Computed values

[TASK on r²SCAN geometries] F-43m InP containing 6.1×10²⁰ cm⁻³ of Sn_P defects (3.12% of P sites), non-SOC calculation, ordered array of charge-neutral dopants, undoped r2SCAN+rVV10 cell parameters (remark: not checked against measurements; its carriers are neither clearly free nor bound): host-core-aligned shift of the conduction band minimum (CBM) with doping = 0.055 eV, retained spectral weight at the conduction band minimum (CBM) = 93 %, Sn contribution to the conduction band minimum = 0.5 %, energy of the minority-spin conduction band edge relative to the majority-spin edge = 0.011 eV